La/K co-doped perovskite SrZrO3 (1 La_Sr + 1 K_Sr per 8 f.u.) (lowest arrangement found, stress-free, space group Pm, pseudocubic axes a ≤ b ≤ c) was studied in PBEsol on r2SCAN+rVV10 geometries (remark: not checked against measurements), where its average a-axis dynamical effective charge of potassium equals 1.17 e, its mean Born effective charge Z*_bb of K equals 1.24 e, its mean Z*_cc(K) equals 1.13 e, its average a-axis dynamical effective charge of zirconium equals 5.92 e, its mean Born effective charge Z*_bb of Zr equals 5.90 e and its mean Z*_cc(Zr) equals 5.91 e.